Computed values

compound  symmetry  theory  result
CoMnO4  P-1  r2SCAN+U  mean Bader basin volume (Co) 6.6 Å³; mean Bader basin volume (Mn) 6.5 Å³; mean Bader basin volume (O) 10.1 Å³
monoclinic PdSr4Ba2  P2/m  r²SCAN  mean Bader basin volume (Ba) 69.1 Å³; mean Bader basin volume (Sr) 43.1 Å³; mean Bader basin volume (Pd) 54.0 Å³
triclinic NiO2Cl  P-1  r2SCAN+U+rVV10  mean Bader basin volume (Ni) 9.3 Å³; mean Bader basin volume (Cl) 24.7 Å³; mean Bader basin volume (O) 11.4 Å³
cubic AlCuCoZr  F-43m  r²SCAN  mean Bader basin volume (Zr) 13.4 Å³; mean Bader basin volume (Co) 17.9 Å³; mean Bader basin volume (Cu) 16.8 Å³; mean Bader basin volume (Al) 10.5 Å³
monoclinic Al2Cu2Ni3  C2/m  r²SCAN  mean Bader basin volume (Ni) 13.7 Å³; mean Bader basin volume (Cu) 13.8 Å³; mean Bader basin volume (Al) 6.2 Å³
rhombohedral K2SnN6H12  R-3  r²SCAN  mean Bader basin volume (K) 21.1 Å³; mean Bader basin volume (Sn) 11.5 Å³; mean Bader basin volume (N) 18.1 Å³; mean Bader basin volume (H) 5.1 Å³
tetragonal GaZnCoMn  I-42m  r²SCAN  mean Bader basin volume (Mn) 11.7 Å³; mean Bader basin volume (Co) 13.1 Å³; mean Bader basin volume (Zn) 12.5 Å³; mean Bader basin volume (Ga) 14.1 Å³
tetragonal AlGa3Zn4Ba2  P-4m2  r²SCAN  mean Bader basin volume (Ba) 26.1 Å³; mean Bader basin volume (Zn) 20.4 Å³; mean Bader basin volume (Ga) 22.6 Å³; mean Bader basin volume (Al) 18.3 Å³
BaCaS2  R-3m  r2SCAN+rVV10  mean Bader basin volume (Ba) 26.4 Å³; mean Bader basin volume (Ca) 14.0 Å³; mean Bader basin volume (S) 34.8 Å³
MnFe3Nb8O24  P1  r2SCAN+U  mean Bader basin volume (Mn) 9.6 Å³; mean Bader basin volume (Fe) 9.4 Å³; mean Bader basin volume (Nb) 9.3 Å³; mean Bader basin volume (O) 12.8 Å³
orthorhombic SnZn5Nd2  Cmcm  r²SCAN  mean Bader basin volume (Nd) 21.2 Å³; mean Bader basin volume (Zn) 18.1 Å³; mean Bader basin volume (Sn) 31.6 Å³
rhombohedral InNi5Ca  R-3m  r²SCAN  mean Bader basin volume (Ca) 12.2 Å³; mean Bader basin volume (Ni) 13.7 Å³; mean Bader basin volume (In) 18.7 Å³
zinc-blende aluminum arsenide  -  r²SCAN  mean Bader basin volume (Al) 7.4 Å³; mean Bader basin volume (As) 38.4 Å³
cubic Zn6Ba4F19  I23  r²SCAN  mean Bader basin volume (Ba) 23.9 Å³; mean Bader basin volume (Zn) 9.1 Å³; mean Bader basin volume (F) 14.3 Å³
Eu3Si2As4  P21/c  r2SCAN+rVV10  mean Bader basin volume (Eu) 20.7 Å³; mean Bader basin volume (Si) 15.1 Å³; mean Bader basin volume (As) 32.2 Å³
orthorhombic GaCo2ScY  Imm2  r²SCAN  mean Bader basin volume (Y) 15.3 Å³; mean Bader basin volume (Sc) 12.1 Å³; mean Bader basin volume (Co) 19.1 Å³; mean Bader basin volume (Ga) 20.1 Å³
triclinic KSe2I4  P1  r2SCAN+rVV10  mean Bader basin volume (K) 22.3 Å³; mean Bader basin volume (Se) 31.7 Å³; mean Bader basin volume (I) 47.8 Å³
orthorhombic Mo2B3  Cmcm  r²SCAN  mean Bader basin volume (Mo) 12.0 Å³; mean Bader basin volume (B) 7.6 Å³
Ra2IBrF2  P4mm  r2SCAN+rVV10  mean Bader basin volume (Ra) 28.8 Å³; mean Bader basin volume (I) 47.0 Å³; mean Bader basin volume (Br) 39.5 Å³; mean Bader basin volume (F) 14.9 Å³
cubic SnPd7  Fm-3m  r²SCAN  mean Bader basin volume (Pd) 15.5 Å³; mean Bader basin volume (Sn) 15.1 Å³
tetragonal SnIrRhHf  I-4m2  r²SCAN  mean Bader basin volume (Hf) 12.3 Å³; mean Bader basin volume (Rh) 17.7 Å³; mean Bader basin volume (Ir) 21.0 Å³; mean Bader basin volume (Sn) 16.2 Å³
monoclinic RbSb2  C2/m  r2SCAN+rVV10  mean Bader basin volume (Rb) 31.2 Å³; mean Bader basin volume (Sb) 44.4 Å³
Ti2Rh2Zn  Immm  r²SCAN  mean Bader basin volume (Ti) 10.5 Å³; mean Bader basin volume (Rh) 21.0 Å³; mean Bader basin volume (Zn) 14.1 Å³
orthorhombic VIrPdS4  Imma  r²SCAN  mean Bader basin volume (Pd) 19.2 Å³; mean Bader basin volume (Ir) 15.6 Å³; mean Bader basin volume (V) 9.5 Å³; mean Bader basin volume (S) 19.6 Å³
Sr3CaNb2O9  P21/c  r²SCAN  mean Bader basin volume (Sr) 16.4 Å³; mean Bader basin volume (Ca) 10.9 Å³; mean Bader basin volume (Nb) 9.0 Å³; mean Bader basin volume (O) 14.2 Å³
monoclinic ReAg2Cl7  C2/c  r2SCAN+rVV10  mean Bader basin volume (Ag) 20.5 Å³; mean Bader basin volume (Re) 12.8 Å³; mean Bader basin volume (Cl) 27.5 Å³
trigonal NbTaSnO6  P-31c  r²SCAN  mean Bader basin volume (Sn) 19.6 Å³; mean Bader basin volume (Ta) 9.1 Å³; mean Bader basin volume (Nb) 9.0 Å³; mean Bader basin volume (O) 14.7 Å³
cubic Ru2MnNb  Fm-3m  r²SCAN  mean Bader basin volume (Nb) 12.7 Å³; mean Bader basin volume (Mn) 10.8 Å³; mean Bader basin volume (Ru) 17.9 Å³
monoclinic VK2P2S7  C2/m  r2SCAN+rVV10  mean Bader basin volume (K) 21.6 Å³; mean Bader basin volume (V) 10.0 Å³; mean Bader basin volume (P) 10.5 Å³; mean Bader basin volume (S) 30.7 Å³
hexagonal Bi2AlSc6  P-62m  r²SCAN  mean Bader basin volume (Sc) 15.3 Å³; mean Bader basin volume (Al) 39.0 Å³; mean Bader basin volume (Bi) 43.4 Å³
orthorhombic Al4CuY3  Pmmn  r²SCAN  mean Bader basin volume (Y) 18.0 Å³; mean Bader basin volume (Cu) 24.1 Å³; mean Bader basin volume (Al) 24.4 Å³
rhombohedral ZnRh4HfSc2  R-3m  r²SCAN  mean Bader basin volume (Sc) 9.7 Å³; mean Bader basin volume (Hf) 12.7 Å³; mean Bader basin volume (Rh) 20.4 Å³; mean Bader basin volume (Zn) 13.1 Å³